Relaxed structures from a DFT study of interstitial Na at the perfect screw dislocation in SiC (F-43m)

They can include metastable forms and reference structures, such as a clean host or a free molecule. Learned potentials proposed many of the starting structures, and made any amorphous part.

The defect in the dipole's cell (C288NaSi288, charge +1), relaxed in r2SCAN:
577
Lattice="16.3671 -15.1168 1.5399 15.8743 15.1168 -1.5401 0 0 12.3218" pbc="T T T"
Si 23.154 7.874 -0.745
C 10.643 7.189 -0.571
C 21.361 7.277 -0.59
Si 10.644 5.303 -0.521
Si 12.425 7.829 -0.463
Si 19.551 10.429 -0.459
C 14.236 4.707 -0.384
C 19.583 4.76 -0.439
Si 16.009 5.359 -0.378
C 16.002 7.244 -0.409
Si 17.779 7.894 -0.439
C 12.422 9.716 -0.433
C 17.772 9.781 -0.396
Si 14.197 10.366 -0.362
Si 14.26 2.822 -0.276
C 14.177 12.253 -0.25
Si 15.941 12.912 -0.219
C 10.922 -0.394 0.045
Si 26.088 0.259 0.038
Si 31.342 0.308 0.019
C 15.882 14.798 -0.026
Si 4.425 0.37 0.069
C 19.772 -2.804 0.302
Si 10.875 -2.281 0.294
Si 23.088 0.517 0.313
C 4.375 2.249 0.298
Si 27.706 2.795 0.344
Si 21.546 -2.159 0.377
C 9.127 -2.99 0.523
C 25.927 2.134 0.454
Si 6.149 2.867 0.503
Si 9.095 -4.817 0.602
C 6.144 4.754 0.581
C 23.409 -5.349 0.669
Si 24.068 5.355 0.699
C 24.067 7.237 0.742
C 7.285 -5.361 0.843
Si 7.939 5.333 0.814
C 7.947 7.222 0.77
Si 25.212 -4.794 0.94
C 22.259 4.804 0.928
Si 9.747 7.806 0.937
Si 22.248 2.961 1.023
Si 20.461 7.915 0.987
C 20.46 9.803 1.035
C 25.225 -2.909 1.06
Si 5.423 -2.135 1.145
C 8.27 -0.462 1.119
C 9.805 2.142 1.072
C 11.554 4.68 1.064
Si 13.331 5.325 1.131
Si 18.681 5.389 1.109
C 13.325 7.211 1.094
C 18.679 7.274 1.084
Si 15.102 7.861 1.131
Si 11.533 10.328 1.104
C 3.652 -2.797 1.203
Si 26.994 -2.267 1.248
C 20.494 2.257 1.218
Si 11.575 2.793 1.174
C 16.908 4.738 1.17
C 15.094 9.747 1.169
Si 16.868 10.399 1.171
C 15.162 2.194 1.301
Si 16.924 2.853 1.276
C 16.842 12.285 1.285
C 26.947 -0.384 1.541
C 18.748 -0.289 1.53
Si 1.756 0.341 1.55
Si 9.946 0.265 1.459
Si 15.217 0.308 1.503
Si 20.477 0.367 1.455
C 13.469 -0.351 1.551
C 5.32 -0.255 1.576
Si 28.705 0.281 1.582
Si 13.515 -2.236 1.743
C 15.412 -12.921 1.752
Si 17.18 -12.266 1.773
C 11.753 -2.888 1.85
C 17.081 -2.832 1.762
Si 18.843 -2.175 1.776
C 28.62 2.166 1.824
Si 3.478 2.876 1.841
C 17.157 -10.378 1.879
Si 13.582 -9.789 1.92
Si 18.933 -9.734 1.94
Si 15.348 -7.256 1.919
C 15.337 -5.369 1.88
Si 17.11 -4.72 1.878
C 11.8 -10.434 1.989
C 13.57 -7.903 1.956
C 18.928 -7.844 1.965
C 20.71 -5.314 2.012
Si 11.764 -4.772 1.957
C 22.514 -2.784 2.046
Si 8.181 -2.248 2.009
Si 9.987 -7.282 2.123
Si 20.711 -7.208 2.061
C 9.986 -5.405 2.122
Si 22.504 -4.698 2.143
Si 6.999 0.444 2.105
C 7.054 2.308 2.095
Si 24.996 2.83 2.124
C 24.983 4.71 2.172
Si 23.156 7.888 2.335
Si 6.377 -4.691 2.446
C 8.861 4.692 2.428
C 26.125 -5.441 2.486
C 6.386 -2.792 2.54
C 23.175 2.365 2.536
Si 8.86 2.801 2.493
Si 21.352 5.42 2.505
C 10.647 7.187 2.517
C 21.359 7.293 2.495
Si 24.315 -2.263 2.588
C 19.578 4.77 2.642
Si 10.65 5.303 2.563
Si 12.427 7.826 2.621
Si 17.777 7.893 2.642
Si 19.549 10.425 2.622
Si 23.066 0.505 2.658
Si 19.581 2.889 2.749
C 14.231 4.703 2.698
Si 16.005 5.356 2.702
C 16 7.242 2.672
C 12.426 9.711 2.653
C 17.77 9.778 2.685
Si 14.199 10.364 2.722
C 27.901 -2.905 2.761
Si 2.732 -2.173 2.808
C 12.479 2.159 2.778
C 17.822 2.23 2.836
Si 14.251 2.815 2.805
C 14.181 12.25 2.836
Si 29.66 -2.24 2.856
Si 15.944 12.911 2.866
C 21.404 -0.253 3.044
Si 12.529 0.278 3.041
Si 17.852 0.345 3.03
C 10.729 -0.376 3.131
C 29.626 -0.354 3.06
C 2.635 -0.29 3.057
C 16.115 -0.321 3.069
Si 31.368 0.309 3.093
Si 4.369 0.361 3.14
C 15.887 14.797 3.064
Si 26.095 0.273 3.159
C 18.079 -12.89 3.291
Si 14.516 -12.296 3.33
C 14.416 -2.866 3.299
Si 16.174 -2.207 3.265
C 14.484 -10.409 3.435
Si 16.26 -9.76 3.429
C 18.016 -5.337 3.445
Si 14.438 -4.751 3.412
C 19.768 -2.797 3.381
Si 10.832 -2.251 3.374
Si 21.539 -2.142 3.445
C 4.374 2.251 3.379
Si 27.713 2.801 3.425
C 19.83 -10.357 3.487
C 16.248 -7.872 3.46
Si 12.673 -7.281 3.514
Si 18.027 -7.227 3.488
C 12.666 -5.399 3.483
Si 19.795 -4.694 3.505
C 24.401 -0.456 3.482
C 25.937 2.15 3.532
Si 10.902 -9.798 3.574
Si 21.61 -9.729 3.626
C 10.892 -7.92 3.619
C 21.61 -7.846 3.634
C 9.045 -2.818 3.599
Si 6.138 2.922 3.593
C 23.412 -5.367 3.742
Si 9.065 -4.739 3.679
C 6.141 4.782 3.668
Si 23.404 -7.255 3.793
Si 24.057 5.357 3.78
C 24.062 7.239 3.82
C 7.28 -5.34 3.924
Si 7.944 5.339 3.896
C 7.948 7.224 3.851
Si 25.226 -4.832 3.989
C 22.25 4.796 4.012
Si 9.746 7.811 4.023
C 25.259 -2.997 4.065
Si 22.24 2.932 4.089
C 11.548 4.67 4.15
Si 20.455 7.918 4.071
C 20.452 9.799 4.12
Si 5.424 -2.155 4.224
C 9.786 2.115 4.176
Si 13.329 5.32 4.215
Si 18.676 5.392 4.191
C 13.324 7.207 4.178
C 18.676 7.274 4.166
Si 15.102 7.859 4.214
Si 11.529 10.328 4.186
C 3.651 -2.806 4.282
Si 27.014 -2.288 4.304
C 20.48 2.263 4.29
Si 11.566 2.778 4.265
C 16.905 4.739 4.252
C 15.095 9.745 4.253
Si 16.87 10.4 4.253
C 15.159 2.194 4.379
Si 16.92 2.855 4.355
C 16.845 12.286 4.368
Si 20.483 0.379 4.513
C 13.464 -0.355 4.599
C 27.053 -0.397 4.567
C 5.26 -0.289 4.634
C 18.743 -0.283 4.602
Si 1.762 0.341 4.644
Si 15.208 0.307 4.564
Si 28.755 0.276 4.642
Si 6.98 0.418 4.622
Si 9.9 0.24 4.718
C 15.42 -12.922 4.832
C 17.077 -2.831 4.843
Si 13.508 -2.24 4.81
Si 17.185 -12.266 4.854
C 11.747 -2.895 4.907
Si 18.837 -2.171 4.851
C 28.627 2.161 4.9
Si 3.479 2.875 4.925
C 17.159 -10.38 4.959
Si 13.584 -9.787 5.002
Si 18.934 -9.737 5.02
C 13.57 -7.901 5.038
C 18.925 -7.85 5.045
Si 15.348 -7.256 5
C 15.336 -5.369 4.963
Si 11.761 -4.776 5.025
Si 17.109 -4.72 4.958
C 11.803 -10.43 5.071
Si 20.707 -7.22 5.139
C 20.7 -5.331 5.088
C 22.489 -2.831 5.091
Si 9.984 -7.283 5.186
C 9.982 -5.406 5.171
Si 22.49 -4.724 5.209
C 24.386 -0.476 5.156
C 7.044 2.241 5.154
Si 24.967 2.809 5.178
C 24.968 4.699 5.247
Si 8.174 -2.299 5.267
Si 23.152 7.88 5.417
Si 6.367 -4.704 5.535
Si 24.299 -2.321 5.471
C 8.851 4.689 5.508
C 26.119 -5.432 5.569
C 6.367 -2.818 5.643
C 8.264 -0.47 5.607
C 23.15 2.28 5.561
Si 8.84 2.795 5.572
Si 10.644 5.303 5.645
Si 21.348 5.422 5.578
C 10.643 7.189 5.599
C 21.356 7.291 5.575
C 19.575 4.77 5.722
Si 12.425 7.828 5.703
Si 17.779 7.895 5.726
C 12.421 9.713 5.735
Si 19.552 10.43 5.706
C 27.892 -2.906 5.842
Si 19.577 2.889 5.822
C 14.236 4.707 5.781
Si 16.009 5.359 5.785
C 16.002 7.244 5.755
C 17.772 9.781 5.768
Si 14.196 10.364 5.803
Si 2.737 -2.168 5.891
Si 29.654 -2.243 5.939
C 12.499 2.162 5.862
C 17.817 2.229 5.916
Si 14.26 2.822 5.887
C 14.176 12.25 5.918
Si 15.939 12.91 5.947
Si 23.03 0.461 5.974
C 29.621 -0.357 6.148
C 2.665 -0.285 6.147
C 16.094 -0.321 6.147
C 21.335 -0.305 6.072
Si 26.041 0.24 6.052
Si 12.614 0.278 6.12
Si 17.837 0.343 6.1
C 15.881 14.796 6.144
C 10.921 -0.393 6.208
Si 31.361 0.307 6.181
Si 4.426 0.37 6.232
Si 16.161 -2.207 6.341
C 18.08 -12.89 6.375
Si 14.518 -12.296 6.409
C 14.402 -2.863 6.378
C 14.485 -10.41 6.515
Si 16.26 -9.761 6.509
C 16.247 -7.875 6.54
C 18.012 -5.344 6.524
Si 14.431 -4.75 6.492
C 19.755 -2.815 6.455
Si 10.875 -2.28 6.455
Si 21.522 -2.173 6.488
C 4.377 2.25 6.46
Si 27.691 2.781 6.492
C 19.83 -10.357 6.569
Si 12.666 -7.28 6.594
Si 18.024 -7.232 6.568
C 12.656 -5.395 6.563
Si 19.789 -4.707 6.581
C 25.899 2.116 6.582
Si 10.89 -9.8 6.652
Si 21.609 -9.724 6.717
C 10.881 -7.911 6.698
C 21.609 -7.842 6.718
C 9.127 -2.989 6.684
Si 6.15 2.868 6.665
C 6.145 4.755 6.743
C 23.406 -5.362 6.816
Si 9.095 -4.815 6.763
Si 23.405 -7.252 6.873
Si 24.063 5.355 6.858
C 7.944 7.229 6.931
C 24.064 7.237 6.902
C 7.284 -5.357 7.005
Si 25.203 -4.782 7.05
Si 7.94 5.338 6.976
C 25.202 -2.892 7.092
Si 22.245 2.95 7.14
C 22.254 4.8 7.077
Si 9.738 7.83 7.095
C 9.805 2.144 7.235
C 11.554 4.683 7.229
C 18.68 7.274 7.249
Si 20.462 7.914 7.155
C 20.461 9.802 7.201
Si 5.424 -2.134 7.308
C 8.271 -0.461 7.282
Si 11.575 2.794 7.338
C 16.909 4.738 7.335
Si 13.332 5.326 7.295
Si 18.681 5.39 7.274
C 13.324 7.213 7.259
Si 15.102 7.861 7.295
C 15.093 9.747 7.334
Si 11.519 10.344 7.26
Si 16.867 10.399 7.335
C 3.652 -2.797 7.367
Si 26.98 -2.263 7.366
C 20.486 2.254 7.358
Si 16.925 2.853 7.44
C 16.84 12.284 7.45
C 15.163 2.194 7.466
C 26.927 -0.383 7.597
Si 9.947 0.266 7.622
Si 20.441 0.364 7.565
C 13.469 -0.352 7.716
C 5.32 -0.255 7.74
C 18.724 -0.296 7.676
Si 1.755 0.34 7.716
Si 15.216 0.308 7.668
Si 28.691 0.277 7.699
C 15.417 -12.923 7.914
Si 17.182 -12.266 7.935
C 17.067 -2.838 7.918
Si 13.514 -2.237 7.905
Si 18.819 -2.181 7.918
C 17.157 -10.38 8.04
C 15.332 -5.373 8.041
Si 17.103 -4.726 8.036
C 11.753 -2.889 8.012
C 28.605 2.159 7.976
Si 3.478 2.876 8.003
C 11.792 -10.443 8.145
Si 13.577 -9.795 8.079
Si 18.932 -9.737 8.101
C 13.566 -7.908 8.116
C 18.924 -7.85 8.125
Si 15.344 -7.261 8.079
Si 11.763 -4.773 8.118
Si 20.707 -7.218 8.22
C 20.7 -5.328 8.168
C 22.493 -2.824 8.158
Si 8.181 -2.248 8.171
Si 9.985 -7.283 8.284
C 9.985 -5.406 8.283
Si 22.493 -4.724 8.287
Si 6.999 0.446 8.268
Si 23.051 0.519 8.343
C 7.055 2.31 8.257
Si 24.986 2.813 8.255
C 24.979 4.699 8.324
Si 23.157 7.881 8.498
C 26.102 -5.399 8.637
Si 6.378 -4.692 8.609
Si 24.307 -2.294 8.59
C 23.171 2.329 8.631
C 8.86 4.698 8.589
C 6.387 -2.792 8.703
Si 8.86 2.804 8.654
Si 10.646 5.314 8.723
Si 21.364 5.396 8.669
C 10.64 7.206 8.675
C 21.364 7.277 8.66
C 24.452 -0.477 8.823
C 19.584 4.762 8.804
C 16.001 7.242 8.834
Si 12.423 7.837 8.78
Si 17.778 7.892 8.806
C 12.415 9.724 8.812
C 17.771 9.777 8.847
Si 19.55 10.423 8.785
C 27.869 -2.887 8.911
C 12.481 2.159 8.941
Si 19.594 2.882 8.905
C 14.232 4.702 8.86
Si 16.007 5.356 8.866
Si 14.192 10.369 8.882
Si 2.731 -2.174 8.972
Si 29.638 -2.237 9.014
C 17.832 2.226 8.999
Si 14.253 2.815 8.969
C 14.166 12.257 8.995
Si 15.933 12.912 9.026
C 21.408 -0.257 9.101
C 29.582 -0.351 9.214
C 2.633 -0.291 9.222
C 16.123 -0.322 9.236
Si 12.531 0.278 9.205
Si 17.863 0.341 9.193
Si 26.062 0.271 9.236
C 15.869 14.798 9.224
C 10.73 -0.376 9.293
Si 31.343 0.307 9.254
Si 4.367 0.361 9.304
Si 16.175 -2.209 9.428
C 18.079 -12.89 9.454
Si 14.506 -12.3 9.487
C 14.417 -2.867 9.461
C 19.732 -2.82 9.526
Si 10.833 -2.252 9.536
Si 21.47 -2.198 9.511
C 4.374 2.252 9.541
C 14.478 -10.413 9.595
C 19.83 -10.357 9.649
Si 16.256 -9.764 9.589
C 16.244 -7.877 9.62
Si 18.022 -7.234 9.648
C 12.665 -5.401 9.644
C 18.009 -5.345 9.605
Si 14.437 -4.753 9.573
Si 27.693 2.792 9.581
Si 10.895 -9.805 9.731
Si 12.67 -7.285 9.674
Si 19.785 -4.715 9.663
C 25.91 2.136 9.68
Si 21.61 -9.727 9.788
C 10.89 -7.925 9.778
C 21.61 -7.843 9.795
Si 9.065 -4.742 9.841
C 9.046 -2.82 9.761
Si 6.138 2.924 9.755
C 6.141 4.785 9.83
C 23.404 -5.353 9.902
Si 24.064 5.338 9.941
Si 23.402 -7.246 9.955
C 7.946 7.235 10.013
C 24.064 7.226 9.981
C 7.28 -5.345 10.086
Si 25.205 -4.783 10.148
Si 7.943 5.345 10.057
C 25.21 -2.909 10.225
C 22.27 4.743 10.174
Si 9.739 7.832 10.182
Si 20.459 7.909 10.231
C 9.786 2.116 10.336
Si 22.276 2.857 10.258
C 11.548 4.673 10.306
C 13.322 7.211 10.335
C 18.678 7.269 10.327
C 20.454 9.792 10.28
Si 11.52 10.345 10.347
C 3.651 -2.808 10.444
Si 5.424 -2.156 10.385
Si 11.565 2.78 10.424
C 16.909 4.736 10.413
Si 13.328 5.322 10.374
Si 18.682 5.385 10.352
Si 15.101 7.861 10.373
C 15.093 9.748 10.41
Si 16.869 10.4 10.412
Si 26.982 -2.261 10.462
Na 23.069 -0.555 10.54
C 15.165 2.193 10.541
C 20.499 2.251 10.45
Si 16.928 2.851 10.518
C 16.843 12.288 10.525
C 26.956 -0.378 10.73
Si 15.217 0.306 10.73
Si 20.521 0.385 10.666
C 13.47 -0.355 10.763
C 5.261 -0.29 10.796
C 18.784 -0.291 10.765
Si 1.752 0.34 10.804
Si 28.701 0.28 10.8
Si 6.98 0.418 10.783
Si 9.899 0.24 10.879
C 15.41 -12.923 10.992
Si 17.178 -12.268 11.014
C 17.084 -2.832 11.006
Si 13.511 -2.24 10.974
Si 18.846 -2.176 11.021
C 17.156 -10.381 11.12
C 15.336 -5.37 11.124
Si 17.11 -4.722 11.122
C 11.749 -2.896 11.068
C 28.612 2.164 11.06
Si 3.476 2.875 11.086
C 11.796 -10.436 11.23
Si 13.579 -9.791 11.162
Si 18.932 -9.736 11.181
C 13.568 -7.904 11.199
C 18.926 -7.848 11.206
Si 15.347 -7.258 11.162
C 20.702 -5.323 11.25
Si 11.762 -4.778 11.186
Si 9.984 -7.289 11.347
Si 20.709 -7.216 11.301
C 9.982 -5.41 11.332
C 22.502 -2.81 11.281
C 7.044 2.241 11.315
Si 22.493 -4.708 11.377
Si 8.174 -2.3 11.428
Si 24.98 2.788 11.362
C 24.975 4.685 11.413
C 26.104 -5.397 11.734
Si 6.367 -4.707 11.696
Si 8.84 2.796 11.732
C 8.851 4.689 11.666
Si 21.359 5.401 11.735
C 6.368 -2.821 11.804
Si 24.352 -2.348 11.784
C 8.263 -0.471 11.767
C 23.18 2.229 11.794
C 27.871 -2.886 12.006
Si 2.736 -2.168 12.05
C 12.499 2.162 12.02
Si 19.593 2.88 11.99
Si 29.639 -2.236 12.1
C 17.83 2.225 12.078
C 24.469 -0.537 12.177
C 2.663 -0.284 12.304
C 16.113 -0.32 12.31
C 21.413 -0.273 12.296
C 29.584 -0.35 12.31
Si 12.614 0.278 12.28
Si 17.865 0.341 12.269
C 18.076 -12.89 12.534
C 14.409 -2.861 12.54
Si 16.172 -2.206 12.507
Si 14.509 -12.297 12.569
C 14.482 -10.41 12.676
C 19.83 -10.355 12.73
Si 16.259 -9.761 12.669
C 16.248 -7.874 12.701
Si 18.026 -7.228 12.729
C 12.658 -5.394 12.725
C 18.017 -5.339 12.687
Si 14.433 -4.749 12.654
Si 19.796 -4.697 12.747
Si 10.892 -9.803 12.815
Si 12.667 -7.281 12.755
Si 21.609 -9.721 12.878
C 10.882 -7.914 12.86
C 21.61 -7.837 12.88
Si 23.404 -7.244 13.039
